RhAgCu4 (space group F-43m) by MS-B86bl → formation energy 0.12 eV per atom
WMo3N4 (space group Pmm2) by MS2 (remark: doubtful: it includes the strain energy of another functional's geometry) → formation energy -0.27 eV per atom
MoW₃O₁₂ (space group P1) by r²SCAN → formation energy -2.25 eV per atom
ScPd₄ZnGa₂ (space group P4/mmm) by rev-vdW-DF2 (remark: doubtful: it includes the strain energy of another functional's geometry) → formation energy -0.69 eV per atom
TaW₅Rh₂ (space group P4̄m2) by r2SCAN+SOC (remark: doubtful: it includes the strain energy of another functional's geometry) → formation energy 0.02 eV per atom
Ti₂GaN (space group R3̄m) by HSE → formation energy -1.25 eV per atom
Ag₂ScSn (space group P4/mmm) by SOGGA → formation energy -0.35 eV per atom
PbSiO₄ (space group C222₁) by r²SCAN → formation energy -1.82 eV per atom
Al2Se5 (space group C2/m) by SCAN+rVV10 → formation energy -0.67 eV per atom
PbSr3S4 (space group P4/mmm) by r²SCAN → formation energy -2.04 eV per atom
NbTiGe₂ (space group P2/m) by optB88-vdW → formation energy -0.33 eV per atom
Ag₂CdGeSeTe₃ (space group Cm) by vdW-DF-C09 → formation energy -0.06 eV per atom
BaZn₂Ni (space group R3m) by GGA-PBEsol → formation energy -0.18 eV per atom
Hf4AlC2Se (space group P-6m2) by GGA-PBEsol → formation energy -0.99 eV per atom
V₃PtS₃Se₅ (space group P3m1) by rVV10 → formation energy -0.63 eV per atom
HfZrMo2Si2 (space group I4mm) by vdW-DF-cx (remark: doubtful: it includes the strain energy of another functional's geometry) → formation energy -0.64 eV per atom